ordered In0.5Ga0.5AlSe0.5S2.5 (space group Pm)
functional: r²SCAN+D3(BJ)
remark: doubtful: it includes the strain energy of another functional's geometry
ΔE_mix vs. Pm InGaAl2Se6 and Pm InGaAl2S6: 9.509 meV per atom